Simulation summary

Task: estimate the HSE result for Ti$_\text{Ga}$ in zinc-blende GaAs [F$\bar{4}$3m] (charge 0, spin 1/2, about D2d symmetry, nucleus: As with 4 Ga at 2.45 to 2.46 Å, 6.18 Å from the atom with the most spin, mean of 4 alike).
Answer: C$_Q$(⁷⁵As) 2.07 MHz, η$_{EFG}$ 0.32, site spin magnetisation (Voronoi-cell integration) -0.002 electrons and l = 1 component of the spin population in the atom's PAW sphere -0.001 electrons